Computed values

PBEsol Born charges predicts that the cell's unreacted Si-H bonds (9, held in place) around the step Si2H5* → SiH* + SiH4(g) (at two bonded surface atoms (Si-Si2H5 and Si-H)) on otherwise H-terminated Si(110) (cell area 1.3 nm²) (remark: not checked against measurements; the product may have lower forms; rough, from few k-points) has a total IR intensity of their stretching modes after the reaction step (electric field normal to the surface) of 51 km/mol.